formula & method & remark & thermochemical threshold energy at 0 K [eV] \\
\hline
gas-phase reaction e + Ta(CF$_{3}$)F$_{4}$ → Ta(CF$_{3}$)F$_{3}$⁺ + F + 2e with rearrangement of the fragment ion & PBE0-D3(BJ)//ωB97X-D3(BJ) & not checked against measurements & 12.63 \\